DFT results

| crystal | case | functional | Wiberg index for the tungsten–fluorine bond | W–oxo Wiberg bond index | Wiberg bond index (WBI) between W and the hydroxo ligand |
|---|---|---|---|---|---|
| aqueous [WO2F2(OH)2]²⁻ | distorted octahedral, singlet | ωB97M-V/SMD//B3LYP-D4 with no outer waters | 0.38 | 1.55 | 0.67 |